DFT results

compound, theory, remark, result
a vacancy of Se in free-standing monolayer WSe2 (2H) under 2% biaxial tension, dielectric-dependent range-separated hybrid r²SCAN, -, most stable charge state for EF at midgap 0.00 e; highest stable charge state 0.00 e; lowest stable charge state -1 e
S-site Te in free-standing GaS single layer, r²SCAN+rVV10, -, most stable charge state for EF at midgap 0.00 e
Hf_Mo in free-standing monolayer 2H-MoS2, rev-vdW-DF2, -, most stable charge state for EF at midgap -1 e
"h-BN (monolayer, free-standing), defect: Ta_B", rev-vdW-DF2, -, most stable charge state for EF at midgap 0.00 e
Se-site B in free-standing InSe single layer, r²SCAN+rVV10, -, most stable charge state for EF at midgap 0.00 e
molybdenum adatom on free-standing single-layer phosphorene, hybrid DFT (HSE06), a charge is only barely stable, most stable charge state for EF at midgap 0.00 e; highest stable charge state 1 e; lowest stable charge state -1 e
substitutional defect Cd_Sn in an unsupported 1T-SnSe2 sheet one monolayer thick, hybrid DFT (HSE06), a charge is only barely stable, most stable charge state for EF at midgap 0.00 e; highest stable charge state 2 e; lowest stable charge state -2 e
a vacancy of S in free-standing monolayer 2H-WS2, r²SCAN+rVV10, -, most stable charge state for EF at midgap 0.00 e
Ta_Mo in free-standing monolayer 2H-MoTe2, rev-vdW-DF2, -, most stable charge state for EF at midgap -1 e
substitutional defect F_S in an unsupported 1T-PtS2 sheet one monolayer thick, r²SCAN+rVV10, -, most stable charge state for EF at midgap 0.00 e
V_W in free-standing monolayer WSi2N4, hybrid DFT (HSE06), a further charge may be stable, most stable charge state for EF at midgap -1 e; highest stable charge state 0.00 e; lowest stable charge state -2 e
Pd on Mo's site in free-standing monolayer 2H-MoSe2, dielectric-dependent range-separated hybrid r²SCAN, a charge is only barely stable, most stable charge state for EF at midgap 0.00 e; highest stable charge state 1 e; lowest stable charge state -2 e